PET-OMat-S (machine-learned potential) predicts that Al3 As1 Ga1 P3 [#38] has an excess enthalpy over a mechanical mixture of Amm2 Ga₄P₃As and Amm2 Al₄P₃As of -3.374 meV atom⁻¹.

r²SCAN gives Al1 As1 Ga3 P3 [#38] (remark: doubtful: it includes the strain energy of another functional's geometry) an excess enthalpy over a mechanical mixture of Amm2 Ga₄P₃As and Amm2 Al₄P₃As of -1.978 meV atom⁻¹.